Calculated properties

We ran DFT-PBEsol on NiGeF4 [Pmn21] and found that its magnetic moment per atom is 0.3 Bohr magnetons per atom.

We ran hybrid DFT (HSE06) on BaPdSn3 [I4mm] (remark: doubtful: it includes the strain energy of another functional's geometry) and found that its enthalpy of formation is -0.7 eV atom⁻¹.

When ordered CdHf0.5Ti0.5O3 [No. 146] (uniaxial strain ∥ [0001]: -1.5%) is calculated with hybrid DFT (HSE06), the average lateral strain is 0.326 %.

We ran DFT-PBEsol on InBi [No. 123] (remark: doubtful) and found that its mean carrier speed at the Fermi energy is 8.626 10⁵ m/s.

We ran BLYP on TaW6Mo [No. 123] and found that its density of states within about 0.2 eV of the Fermi energy is 0.404 states/eV per atom.

When W2CrMn [No. 225] is calculated with DFT-PBEsol (remark: doubtful), the isotropic shear modulus μ (Hill approximation) is 128.0 GPa, the E_VRH is 337.5 GPa, the stiffness matrix element C11 is 494.1 GPa, the ν (Hill average) is 0.318, the longitudinal sound velocity v_l (polycrystalline) is 5.678 km s⁻¹ and the transverse wave speed c_T in a polycrystalline solid is 2.932 km s⁻¹.

When Pd3Co3Pt2Ni2 [No. 99] is calculated with DFT-PBEsol, the density of states within about 0.2 eV of the Fermi energy is 1.280 states/eV per atom, the spin polarization around the Fermi energy is -64.83 % and the maximum local spin moment is 1.917 μB.

When CeCo3B2 [No. 191] is calculated with DFT (r2SCAN), the density of states within about 0.2 eV of the Fermi energy is 0.496 states/eV per atom.

We ran AM05 on PbCd4Se2Te3 [I-4m2] and found that its computed min. direct gap is 0.891 eV.

We ran r²SCAN+rVV10 on C4H2N2O4 [No. 14] (at p = 4.5 GPa) and found that its computed energy gap is 2.3 eV.

We ran HSE06+D3 on C3H3BrN2O3 [P21/m] (+1% biaxial strain in the (100) plane) and found that its computed min. direct gap is 4.329 eV, its E_strained − E_unstrained is 0.043 meV per atom and its avg. in-plane stress (+ = tension) is 0.206 GPa.

We ran DFT (LDA) on CaInAlSe4 [No. 82] (under biaxial strain of -2% in the (100) plane) and found that its reciprocal of the direction-averaged inverse hole effective mass is 1.025 m0.

When TiO [No. 189] (under biaxial strain of +0.75% in the (0001) plane) is calculated with HSE03, the density of states within about 0.2 eV of the Fermi energy is 0.079 states/eV per atom.

When NaO2Br [No. 15] is calculated with DFT-PBEsol, the mean Br-site bond distance (CN = 2) is 1.747 Å.

We ran DFT (r2SCAN) on Au7AgCuSn3 [No. 44] (uniaxial strain ∥ [010]: -2.4%) and found that its unit-cell parameter a is 4.234 Å, its unit cell dimension b is 4.134 Å, its unit-cell edge length c is 25.25 Å, its ρ_calc is 14.32 g/cc, its avg. NN distance r_NN is 2.915 Å and its shortest bond length from Cu to its first coordination sphere is 2.875 Å.

When ordered Cd0.75Hg0.25S0.25Te0.75 [No. 160] is calculated with DFT-PBEsol, the enthalpy of formation is -0.2 eV atom⁻¹.

When K2CuAuC4 [P4/mmm] is calculated with HSE06+BSE, the binding energy of the lowest zero-momentum exciton is 0.791 eV.

We ran MACE-MPA-0 (machine-learned potential) on MoCu3 [P63/mmc] and found that its energy relative to the Pmmn phase is 1.47 meV per atom.

We ran BLYP on WCo2Ni [No. 123] (uniaxial strain ∥ [001]: +2.4%) and found that its mean carrier speed at the Fermi energy is 2.430 10⁵ m/s.

We ran MN15 on LiS [No. 194] and found that its computed min. direct gap is 4.452 eV.

We ran DFT (r2SCAN) on PuAl2 [Fd-3m] (remark: not the ground state) and found that its cell volume per atom is 20 Å^3/atom.

When Re3Fe2Co3 [Pm] is calculated with DFT-PBEsol, the cell volume per atom is 12 Å^3/atom.

We ran HSE06+BSE on C2H3P [No. 36] and found that its binding energy of the lowest zero-momentum exciton is 2.525 eV and its lowest bright exciton energy is 3.938 eV.

When WIn8 [No. 139] is calculated with DFT-PBEsol, the enthalpy of formation is 0.3 eV atom⁻¹.

We ran SevenNet-0 (machine-learned potential) on PbSi6C3Ge4 [No. 8] and found that its incompressibility is 65 GPa.

We ran DFT (LDA) on Zr2IrNi3Si4 [No. 115] (under biaxial strain of +1% in the (001) plane) and found that its computed energy gap is 0.0 eV.

We ran DFT (r2SCAN) on Rb2VBr5 [No. 107] and found that its enthalpy of formation is -1.7 eV atom⁻¹.

When C12H10CuN12 [P-1] (-0.75% biaxial strain in the (001) plane) is calculated with HSE06+D3(BJ), the computed energy gap is 3.8 eV.

We ran hybrid DFT (HSE06) on ordered Hg0.5Zn0.5S [No. 186] and found that its computed min. direct gap is 1.202 eV.

When Cd3PbTe4 [No. 215] is calculated with hybrid DFT (HSE06), the computed energy gap is 1.1 eV.

When CuScSeTe [R3m] (-4.5% uniaxial strain along [11-20]) is calculated with MACE-MPA-0 (machine-learned potential), the cell volume per atom is 27 Å^3/atom.

We ran HSE12 on PdTeO3 [No. 11] (under biaxial strain of -1% in the (001) plane) and found that its onset of the high-absorption region (α ≥ 10/μm) is 3.802 eV, its spectral reflectance at 589 nm is 15.78 %, its index of refraction n for 589 nm light is 2.318, its optical extinction coefficient at a wavelength of 589 nm is 0.000, its index of refraction n for 193 nm light is 2.605 and its optical extinction coefficient at a wavelength of 193 nm is 1.584.